Calculated properties

Fr2LaAgBr6 (Fm-3m); r2SCAN+rVV10; average net Bader charge per Fr atom 0.88 e; average net Bader charge per Ag atom 0.56 e; average net Bader charge per La atom 1.97 e; average net Bader charge per Br atom -0.71 e
Rb2HgTiS4 (Fddd, no. 70); r2SCAN+rVV10; average net Bader charge per Rb atom 0.85 e; average net Bader charge per Hg atom 0.37 e; average net Bader charge per Ti atom 1.76 e; average net Bader charge per S atom -0.96 e
AgAuIn (I4mm); r2SCAN meta-GGA; average net Bader charge per Ag atom -0.02 e; average net Bader charge per Au atom -0.63 e; average net Bader charge per In atom 0.65 e
ammonium pentazolate (Pcca, no. 54); r2SCAN+rVV10; average net Bader charge per N atom -0.34 e; average net Bader charge per H atom 0.50 e
Sr2AuSi2 (C2/m, no. 12); r2SCAN meta-GGA; average net Bader charge per Sr atom 1.38 e; average net Bader charge per Au atom -1.23 e; average net Bader charge per Si atom -0.76 e
C10H14 (P2_1/c, no. 14); r2SCAN+rVV10; average net Bader charge per C atom -0.02 e; average net Bader charge per H atom 0.02 e
Na2HgPtI6 (P1, no. 1); r2SCAN+rVV10; average net Bader charge per Na atom 0.87 e; average net Bader charge per Hg atom 0.41 e; average net Bader charge per Pt atom 0.00 e; average net Bader charge per I atom -0.36 e
La2Ni3PtGa4 (P-4m2, no. 115); r2SCAN meta-GGA; average net Bader charge per La atom 1.55 e; average net Bader charge per Ni atom -0.58 e; average net Bader charge per Pt atom -1.24 e; average net Bader charge per Ga atom -0.03 e